Computed values

compound & case & theory & result \\
\hline
the third transition state in the aqueous cleavage of the Si-As bond of SiF3-AsH2 (a cluster model of arsenic-doped silicon) by HF2⁻ & 3 further explicit waters, etchant at 1 mol/L, associative path; at this point: Si-As breaks and 2 H transfers & ωB97M-V/SMD//B3LYP-D4 & Si-As Wiberg bond order (bond to the leaving group) 0.60; intrinsic atomic orbital charge on the central Si 1.85 e; intrinsic atomic orbital charge on the leaving As -0.10 e \\
second intermediate in the aqueous cleavage of the Si-As bond of SiF3-AsH2 (a cluster model of arsenic-doped silicon) by water & 3 further explicit waters, in pure water, associative path; at this point: adduct & ωB97M-V/SMD//B3LYP-D4 & Si-As Wiberg bond order (bond to the leaving group) 0.88; intrinsic atomic orbital charge on the central Si 1.72 e; intrinsic atomic orbital charge on the leaving As -0.15 e; Si-O Wiberg bond order (new bond) 0.65 \\